At the PBE0 level, a defect pair of substitutional silicon on the zirconium site and substitutional chlorine on the oxygen site (Si_{Zr}–Cl_{O}) in monoclinic zirconium oxide shows an ε(−1/+1) − Ev of 5.25 eV. At the r2SCAN on a learned potential's paths level, interstitial lanthanum (La_{i}) diffusion in La3YO6 in #206 (ion charge: 3, path: the easiest) shows a migration barrier of 1.06 eV. At the r2SCAN with HSE06 band edges level, a magnesium vacancy (V_{Mg}) in magnesium pyroborate in #2 (2i site at (0.27, 0.63, 0.9)) (remark: further charges may be stable) shows a zero-phonon line for electron capture in charge state -1 of 4.52 eV, a relaxation energy for electron capture in charge state -1 of 1.40 eV, a mean phonon energy of the q → q − 1 electron-capture transition with q = -1 of 94 meV, a Huang–Rhys factor (lower bound) for electron capture in the -1 charge state of 14.9, a classical electron capture barrier for charge state -1 of 1.74 eV and an emission peak energy for radiative electron capture in charge state -1 of 3.12 eV. According to r2SCAN, the (101) surface of YPd2Ge2 in I4/mmm (ending in Y over Pd) has a work function of 2.72 eV.